Q: What does HSE06 give for a neutral missing zinc atom (VZn) (site 1 of 4) in Cd2Zn4SeTe5 (P1, No. 1) (24-atom supercell, referenced to the pure elements) (remark: doubtful: it includes the strain energy of another functional's geometry)?
A: The E_f is 3.21 eV.

Q: What does r2SCAN give for a neutral Ti vacancy (next to 6 Ga, 2 Ti and 4 Zn) in Ti5Zn2Ga5 (C2/m) (36-atom cell, from the pure elements)?
A: The E_f is 2.19 eV.

Task: estimate the PET-OMAD-S (machine-learned potential) result for a neutral missing vanadium atom (Va(V)) in Nb7V (I4/mmm, No. 139) (supercell size: 32 atoms, chemical potential limit: V-rich).
Answer: E_f 2.38 eV

Task: estimate the HSE06 result for a neutral missing indium atom (VIn) in In2GaAlAs4 (P-4m2, No. 115) (32-atom supercell, referenced to the pure elements) (remark: doubtful: it includes the strain energy of another functional's geometry).
Answer: E_f 4.34 eV

Task: estimate the rVV10 result for a neutral Te vacancy (site 2 of 3) in Ga4Al4Te3Se5 (P3m1) (48-atom cell, from the pure elements).
Answer: E_f 1.72 eV

Q: What does r2SCAN+SOC give for a neutral missing niobium atom (Va(Nb)) (site 2 of 3) in Nb3WVC5 (R3m, No. 160) (40-atom supercell, referenced to the pure elements) (remark: doubtful: it includes the strain energy of another functional's geometry)?
A: The E_f is 4.09 eV.

Task: estimate the rVV10 result for a neutral missing manganese atom (VMn) in TiMnTe4 (P-3m1, No. 164) (24-atom supercell, referenced to the pure elements).
Answer: E_f 1.52 eV

Task: estimate the PET-MAD-S 1.6 (machine-learned potential) result for a neutral missing indium atom (VIn) (site 2 of 4) in In4N3P (P3m1, No. 156) (32-atom supercell, referenced to the pure elements).
Answer: E_f 5.66 eV

Q: What does r2SCAN+D3(BJ) give for a neutral missing magnesium atom (VMg) (site 3 of 3) in Mg2ZnO3 (Cmmm, No. 65) (48-atom supercell, referenced to the pure elements)?
A: The E_f is 8.09 eV.

Task: estimate the PBEsol result for a neutral missing tantalum atom (VTa) in TiTaRu6 (P4/mmm, No. 123) (32-atom supercell, referenced to the pure elements).
Answer: E_f 3.90 eV

Q: What does BEEF-vdW give for a neutral missing tungsten atom (VW) (next to 6 Te) in W2MoSe2Te4 (P3m1, No. 156) (36-atom supercell, referenced to the pure elements) (remark: doubtful: it includes the strain energy of another functional's geometry)?
A: The E_f is 2.05 eV.

Q: What does HSE06 give for a neutral Cu vacancy (site 2 of 2) in YCuAl2 (C2/m) (36-atom cell, from the pure elements) (remark: doubtful: it includes the strain energy of another functional's geometry)?
A: The E_f is 1.13 eV.